DFT results

## Ba2 Pd1 Pt1 in P2$_1$/m, no. 11
DFT-HSE06 results
remark: doubtful: it includes the strain energy of another functional's geometry
energy of formation: -0.76 eV/atom

## Ge1 Si13 in Cm, no. 8
DFT-r2SCAN results
energy of formation: 0.00 eV/atom